Task: estimate the PBEsol result for wurtzite beryllium sulphide.
Answer: static permittivity 7

Task: estimate the PBEsol result for quartz (silicon dioxide) (P3_221).
Answer: static permittivity 5
When SiO2 (P3221) is measured, the static permittivity is 4.52 (quartz).

Task: estimate the PBE+D3(BJ) result for WMoS4 (P-6m2) (+1.5% biaxial strain in the (0001) plane, other dimensions held).
Answer: static permittivity 12

Q: What does PBEsol give for InAlPAs (Pmm2) (-4.5% biaxial strain in the (001) plane, other dimensions held)?
A: The static permittivity is 12.

Task: estimate the PBEsol result for Sn3SiO8 (R-3) (+1.6% biaxial strain in the (0001) plane) (remark: doubtful).
Answer: static permittivity 26

Q: What does PBEsol give for Cd2ZnS2Se (Imm2) (remark: doubtful)?
A: The static permittivity is 10.

Task: estimate the r²SCAN+D3(BJ) result for wurtzite aluminum arsenide.
Answer: static permittivity 10
Measurements on AlAs (zincblende, F-43m) find a static permittivity of 10.1 (298 K).

Q: What does PBEsol give for La2PbSnO6 (R-3)?
A: The static permittivity is 26.

Task: estimate the PBE result for LiNbO3-type magnesium metasilicate (under biaxial strain of +2.4% in the (0001) plane).
Answer: static permittivity 17
Experiment gives unstrained MgSiO3 (phase not stated) a static permittivity of 6 (ceramic, at 1 MHz).

Task: estimate the r²SCAN+D3(BJ) result for WMoS2Se2 (Cm).
Answer: static permittivity 12

Q: What does PBEsol give for zinc-blende ZnTe (+1.5% biaxial (110) strain at constant perpendicular cell length) (remark: doubtful)?
A: The static permittivity is 12.
In the lab, unstrained ZnTe (zincblende, F-43m) shows a static permittivity of 9.86 (infrared lattice spectra).

Task: estimate the PBE result for layered hexagonal aluminum nitride.
Answer: static permittivity 34
Measurements on AlN (wurtzite, P63mc) find a static permittivity of 8.5 (approximate).